Calculated properties

[optB86b-vdW] bilayer of SnSSe (Se-Sn-S from the bottom) on SnSSe (S-Sn-Se from the bottom) sliding from AbC AcB to AbC BaC stacking, stacking order: bottom → top, anions: uppercase (remark: not checked against measurements; sensitive to the choice of valence shells): E_DW (shear wall, FK model) = 0.759 eV/nm, FK-model line energy of a tensile stacking boundary = 1.234 eV/nm, tensile domain-wall width w from the Frenkel-Kontorova (FK) model = 5.36 nm
[rev-vdW-DF2] parallel GaSe homobilayer undergoing a sliding-induced stacking transition from AbbA BccB to AbbA CaaC, biaxial strain ε = +4%, site order: bottom to top, uppercase = anion (remark: not checked against measurements; sensitive to the choice of valence shells): E_DW (shear wall, FK model) = 0.673 eV/nm, FK-model line energy of a tensile stacking boundary = 1.031 eV/nm, tensile domain-wall width w from the Frenkel-Kontorova (FK) model = 5.61 nm
[DFT (LDA)] sliding parallel MoSi2N4 bilayer, from AbBcBbA BcCaCcB to AbBcBbA CaAbAaC stacking, biaxial strain ε = +4%, site order: bottom to top, uppercase = anion (remark: not checked against measurements): E_DW (shear wall, FK model) = 1.639 eV/nm, FK-model line energy of a tensile stacking boundary = 2.640 eV/nm, tensile domain-wall width w from the Frenkel-Kontorova (FK) model = 10.24 nm
[DFT (LDA)] bilayer of GaSe-type GaInS2 (S-Ga-In-S from the bottom) on GaSe-type GaInS2 (S-In-Ga-S from the bottom) sliding from AbbA BccB to AbbA CaaC stacking, stacking order: bottom → top, anions: uppercase (remark: not checked against measurements): E_DW (shear wall, FK model) = 0.742 eV/nm, FK-model line energy of a tensile stacking boundary = 1.230 eV/nm, tensile domain-wall width w from the Frenkel-Kontorova (FK) model = 5.84 nm